Simulation summary

## Pb2ZrSnO6 (P4mm)
GGA-PBEsol results
calculated minimum direct band gap: 2.594 eV